| Compound | Symmetry | Theory | Result |
|---|---|---|---|
| Ca2Sn | P63/mmc | r2SCAN | average volume per atom 30 Å3/atom |
| RbSbOF4 | Imma | r2SCAN | calculated minimum direct energy gap 4.30 eV |
| Sc2NiAl4Si2 | I4/mmm | r2SCAN | heat of formation -0.6 eV/atom |
| gallium aluminum phosphide GaAlP2 | P6_3mc, #186 | r²SCANh | magnetic moment 0.0 Bohr magnetons per atom |